{"formula": "S substituting for Co at the coincidence interface of B20 CoSi(001) with O-terminated α-quartz SiO2(0001)", "case": "one solute atom per 1.54 nm², matched at 8:7 surface cells, rotated by 0°, SiO2 strained by 2.9% and 1.8%", "xc": "PBEsol", "remark": "not checked against measurements; an idealized interface, with no sites tried inside the SiO2; the partner has distorted; the host has moments that may be an artifact; the interface was relaxed in a higher electronic state; the solute relaxes over 1 Å off that site", "solute segregation energy to the energetically preferred site from a substitutional site in bulk CoSi (negative if bound) [eV]": -5.53}
{"formula": "dissociative attachment process e + LaBr3 → Br⁻ + LaBr2 in the gas phase", "xc": "r2SCAN-D4//ωB97X-D3(BJ)", "remark": "not checked against measurements", "thermochemical reaction threshold ΔE(0 K) [eV]": 1.34}